DFT results

## 4H-carborundum (P63mc), defect pair of substitutional B on the Si site and substitutional Ga on the Si site, 4H polytype, charge -1, spin 1/2, on the hexagonal site of Si and the hexagonal site of Si, about C1 symmetry, nucleus: C with 3 Si at 1.85 to 1.87 Å and 1 Ga at 1.98 Å, 3.29 Å from the atom with the most spin
DD-PBE0 on HSE06 geometries results
¹³C Fermi contact term a: 5.36 MHz
¹³C anisotropic hyperfine parameter b (A∥ = a + 2b): 7.02 MHz
∫(ρ↑ − ρ↓) dV over the atom's Voronoi cell: 0.063 electrons

## C (Fd-3m), N on C's site next to S on C's site, charge +2, spin 1/2, about C3v symmetry, nucleus: C with 4 C at 1.52 to 1.55 Å, 2.3 Å from the atom with the most spin, mean of 3 alike
HSE06 hybrid DFT results
¹³C Fermi contact term a: 8.70 MHz
¹³C anisotropic hyperfine parameter b (A∥ = a + 2b): 1.54 MHz
∫(ρ↑ − ρ↓) dV over the atom's Voronoi cell: 0.010 electrons
s contribution to the site's PAW-sphere spin magnetisation: 0.001 electrons
Np↑ − Np↓ in the atom's PAW sphere: 0.005 electrons